| formula | space group | system | theory | remark | result | experiment |
|---|---|---|---|---|---|---|
| NaPdH2 | R-3m | - | r²SCAN | - | density 5.34 g/cm³; energy above competing phases 153 meV/atom; cohesive energy 2.60 eV/atom; states at Fermi level 0.12 per eV per atom | - |
| PaBO4 | I41/amd | - | r²SCAN | - | electronic permittivity 5.05; lowest optical vibration 124 cm⁻¹; highest vibration at Γ, with the longitudinal shift 1055 cm⁻¹; width of negative permittivity between 770 and 1250 cm⁻¹ 101 cm⁻¹ | - |
| K2LiCuF6 | Fm-3m | - | a learned potential, at 300 K with vibrations, on a structure that the potential relaxed and DFT didn't | - | volume at 300 K with vibrations by a learned potential 12.51 Å³ per atom | - |
| Lu2RuZn | Fm-3m | - | r²SCAN | - | volume 19 Å³/atom | - |
| AcBiO2Te | I4mm | - | r²SCAN+rVV10 | - | volume 22 Å³/atom | - |
| Zn2VN3 | Cmc21 | - | r²SCAN | - | net magnetic moment 0.0 μB/atom | - |
| α-V2O5 | - | - | r²SCAN | - | electronic permittivity by r2SCAN 5.01 | electronic permittivity 4 |
| ZnAl2SiP4 | Pmc21 | - | r²SCAN+rVV10 | - | density 2.87 g/cm³; cohesive energy 4.08 eV/atom | - |
| MgRuGe | I4mm | - | PBEsol | - | phonon-limited resistivity at 300 K along the best direction 29.19 μΩ cm; ratio of the highest to the lowest resistivity by direction 1.68; phonon-limited resistivity at 77 K by Ziman's formula 6.47 μΩ cm; rise of the phonon-limited resistivity with temperature at 300 K 0.36 % per K; Drude lifetime of the electrons at 300 K 37.6 fs; plasma energy in PBEsol 1.80 eV | - |
| GaAlO3 | R-3 | - | r²SCAN | - | electronic permittivity by r2SCAN 3.50 | - |
| Sr3GeS4 | Cm | - | r²SCAN+rVV10 | - | mean electron effective mass 0.38 m_e | - |
| CaHSeI | C2/m | - | r²SCAN+rVV10 | - | net magnetic moment 0.0 μB/atom | - |
| cotunnite-type CaCl2 | Pnma | - | r²SCAN+rVV10 | without LO-TO splitting | highest zone-center phonon frequency 257 cm-1 | - |
| LiWO3(OH)·H2O | P21 | - | at 0 K, r²SCAN+rVV10 | - | largest clamped Pockels coefficient r 19.77 pm/V; clamped n³r in the best direction 148.9 pm/V; largest clamped n³r over the permittivity along the field 10.26 pm/V | - |
| Ta2BeB2 | P4/mbm | - | r²SCAN | - | volume 11 Å³/atom | - |
| CsRhS2 | R-3m | - | r²SCAN | - | density 5.55 g/cm³; energy above competing phases 17 meV/atom; cohesive energy 3.88 eV/atom | - |
| Sn(NH3)2Br2 | Imm2 | - | HSE06 | - | calculated band gap 2.9 eV | - |
| ScInBr6 | R3 | - | r²SCAN+rVV10 | - | net magnetic moment 0.0 μB/atom | - |
| InGeSbO6 | P42nm | - | HSE06 | - | calculated band gap 2.7 eV | - |
| LiMoO3 | R3c | wavelength: 633, thickness: 10 | PBEsol | - | redness a* 34; yellowness b* -16; chroma C* 38; share of sunlight that a flat surface absorbs 51 %; transmittance of daylight through a film 10 nm thick 93 %; width of the hyperbolic range of photon energy 0.00 eV | - |
| In7Ta4F24 | P-1 | without spin polarization | r²SCAN+rVV10 | - | calculated band gap 0.0 eV | - |
| Cs2RbAg3As2 | R-3m | - | r²SCAN+rVV10 | - | formation energy -0.4 eV/atom | - |
| LiSr4B3N6 | Im-3m | - | r²SCAN | - | net magnetic moment 0.0 μB/atom | - |
| ThTe | P-6m2 | - | PBEsol | - | phonon-limited resistivity at 300 K along the best direction 29.79 μΩ cm; ratio of the highest to the lowest resistivity by direction 3.60; phonon-limited resistivity at 77 K by Ziman's formula 8.58 μΩ cm; rise of the phonon-limited resistivity with temperature at 300 K 0.34 % per K; Drude lifetime of the electrons at 300 K 19.0 fs; plasma energy in PBEsol 2.56 eV | - |
| LiInSe | Aem2 | - | r²SCAN | - | density 4.58 g/cm³; energy above competing phases 140 meV/atom; cohesive energy 2.97 eV/atom | - |
| AgSn2F5 | I4/mmm | - | HSE06 | - | calculated band gap 4.3 eV | - |
| YBC | Cmcm | - | r²SCAN+rVV10 | - | mean absorption of a small sphere in water from 700 to 1350 nm 7.2 μm² per μm³; mean absorption of a small sphere in water from 400 to 700 nm 23.2 μm² per μm³ | - |
| CsMgHF2 | P4/mmm | - | r²SCAN+rVV10 | - | net magnetic moment 0.0 μB/atom | - |
| Ba2PbTeO6 | R-3 | - | HSE06 | - | net magnetic moment 0.0 μB/atom | - |
| NbCrSi | P-62m | - | r²SCAN | - | volume 15 Å³/atom | - |
| CsCaAuHg3 | P21/m | - | r²SCAN | - | density 8.47 g/cm³; energy above competing phases 39 meV/atom; cohesive energy 1.71 eV/atom; states at Fermi level 0.54 per eV per atom | - |
| Au3In | Pmmn | element: Au | a learned potential, harmonic, on a structure that the potential relaxed and DFT didn't | - | lowest optical phonon at Γ (negative if imaginary) by a learned potential 50 cm⁻¹; highest phonon at Γ without the LO shift by a learned potential 160 cm⁻¹; lowest phonon among the waves that double the cell (negative if imaginary) by a learned potential 33 cm⁻¹; most imaginary phonon (negative, or 0 if there is none) by a learned potential 0 cm⁻¹; top of the phonon spectrum by a learned potential 160 cm⁻¹; mean phonon frequency by a learned potential 88 cm⁻¹ | - |